Compound & Symmetry & Functional & Result \\
\hline
LaSiF & Cmcm, no. 63 & r²SCAN & states at the Fermi level 0.19 per eV per atom \\
YMgPd2As2 & P63/mmc, no. 194 & r²SCAN & interband ε2 (0.5 eV) 26; interband ε2 (0.75 eV) 16; interband ε2 (1 eV) 9.3; interband ε2 (1.25 eV) 6.8; interband ε2 (1.5 eV) 7.8; interband ε2 (2 eV) 9.7 \\
FeCoIr4 & Cmc21, no. 36 & r²SCAN & mean Bader charge (Fe) 0.72 e; mean Bader charge (Co) 0.35 e; mean Bader charge (Ir) -0.27 e \\
Y2Au2GeSi & P-6m2 & r²SCAN & nearest neighbours (Au–Ge) 2.49 Å; nearest neighbours (Au–Si) 2.49 Å; nearest neighbours (Y–Au) 3.16 Å \\
RhPtAl & Pnma & r²SCAN & states at the Fermi level 0.53 per eV per atom \\
La2Pd8Sb & Amm2, no. 38 & r²SCAN & colour CIELAB (L*) 80; colour CIELAB (a*) 0.00; colour CIELAB (b*) 3; colour CIELAB (C*) 3 \\
α-Li2Te2O5 & - & r²SCAN+rVV10 & elastic constant (C44) 58.8 GPa; elastic constant (C55) 40.9 GPa; elastic constant (C66) 26.2 GPa; elastic constant (C15) -9.7 GPa; elastic constant (C25) -10.8 GPa; elastic constant (C35) -34.6 GPa \\
CrSnSe3 & R-3, no. 148 & r²SCAN+rVV10 & electrons per atom (filled shells, Cr 3d) 4.7; band centre from the valence band top (filled shells, Cr 3d) -2.26 eV; electrons per atom (filled shells, Sn 5s) 1.3; band centre from the valence band top (filled shells, Sn 5s) -7.79 eV; electrons per atom (filled shells, Sn 5p) 2.2; electrons per atom (filled shells, Se 4p) 4.5 \\
Mg9Si5 & R-3c, no. 167 & r²SCAN shifted to the HSE06 gap & refractive index at long wavelengths 4.83; electronic permittivity 23.4; refractive index at 589 nm 5.75; birefringence at long wavelengths 0.010; birefringence at 589 nm 1.111; onset of direct absorption at 1 per μm 1.02 eV \\
C14H8Cd3N10S6 & P-1, no. 2 & r²SCAN+rVV10 & bulk over shear modulus 2.46; longitudinal sound speed 3.22 km/s; transverse sound speed 1.65 km/s; mean sound speed 1.85 km/s; Debye temperature 225 K; minimum lattice thermal conductivity 0.60 W/(m K) \\
Y6GeAs2Te3 & C2/m, no. 12 & r²SCAN+rVV10 & mean Bader charge (Y) 1.74 e; mean Bader charge (Ge) -2.17 e; mean Bader charge (As) -1.97 e; mean Bader charge (Te) -1.43 e \\
CoPtSbO6 & P42nm & r²SCAN+U & bulk modulus 230 GPa \\
Hf2TiSe4 & C2/m, no. 12 & r²SCAN & plasma frequency 2.02 eV; rms Fermi velocity 3.11 ×10⁵ m/s; resistivity times mean free path 43.0 ×10⁻¹⁶ Ω m²; lowest plasma frequency 1.70 eV; highest plasma frequency 2.50 eV; resistivity times mean free path along best axis 30.5 ×10⁻¹⁶ Ω m² \\
Mg2SiTe4 & Pnma, no. 62 & r²SCAN+rVV10 shifted to the HSE06 gap & calculated onset above band gap 0.74 eV; onset of direct absorption at 10 per μm 2.87 eV; direct absorption at 589 nm 0.15 per μm; efficiency of an ideal solar cell 0.5 μm thick by direct absorption 11.2 % \\
TiRu3Be8 & P3m1, no. 156 & r²SCAN & plasma frequency 3.19 eV; rms Fermi velocity 3.10 ×10⁵ m/s; resistivity times mean free path 15.6 ×10⁻¹⁶ Ω m²; lowest plasma frequency 2.39 eV; highest plasma frequency 3.53 eV; resistivity times mean free path along best axis 12.9 ×10⁻¹⁶ Ω m² \\
Ba2Ag2Br & R-3m, no. 166 & r²SCAN+rVV10 & plasma frequency 3.21 eV; rms Fermi velocity 4.36 ×10⁵ m/s; resistivity times mean free path 22.7 ×10⁻¹⁶ Ω m²; lowest plasma frequency 2.14 eV; highest plasma frequency 3.63 eV; resistivity times mean free path along best axis 18.6 ×10⁻¹⁶ Ω m² \\
Na2BaMg(PO4)2 & P-3m1 & r²SCAN & calculated least direct gap 5.90 eV \\
Ra2CdRuO6 & Fm-3m, no. 225 & r²SCAN & volume 14.8 Å³ per atom \\
Li2Mg2IrAuIn2 & P-4m2 & r²SCAN & electrons per atom (filled shells, Ir 5d) 8.4; band centre from the Fermi level (filled shells, Ir 5d) -2.28 eV; electrons per atom (filled shells, Au 5d) 9.7; band centre from the Fermi level (filled shells, Au 5d) -5.21 eV; electrons per atom (filled shells, In 5s) 1.4; band centre from the Fermi level (filled shells, In 5s) -6.19 eV \\
Ta5Ru3 & Cmmm, no. 65 & r²SCAN & shear modulus 106 GPa; Young's modulus 280 GPa; Poisson ratio 0.32; density 15.5 g/cm³; hydrostatic bulk modulus 256 GPa; universal anisotropy index 0.14 \\
Cs2PdHg2H4 & I4/mmm, no. 139 & r²SCAN & quadrupole coupling size (H) 0.066 MHz; highest NQR line (H) 0.050 MHz \\
K3CePu3Se8 & R-3m & r²SCAN+rVV10 & formation energy -1.83 eV per atom \\
MnTiTeO6 & P-31c & r²SCAN+U & mean Bader basin volume (Mn) 10.5 Å³; mean Bader basin volume (Ti) 6.8 Å³; mean Bader basin volume (Te) 8.4 Å³; mean Bader basin volume (O) 13.2 Å³ \\
ZrNb(PO4)3 & R3c, no. 161 & r²SCAN & nearest neighbours (P–O) 1.51 Å; nearest neighbours (Nb–O) 1.95 Å; nearest neighbours (Zr–O) 2.05 Å \\